First-principles data

- the gas-phase reaction AuMe3(PEt3) → AuMe3 + PEt3: PBE0-D3(BJ) d(Au-P) to the leaving ligand in the reactant 2.337 Å, summed Wiberg-Mayer bond order to the departing ligand 0.40, relaxed force constant (1/compliance constant) of the scissile bond 160 N/m, Σq_Bader over the atoms of the leaving ligand, reactant state 0.41 e, electronic dissociation energy to unrelaxed fragments 222 kJ/mol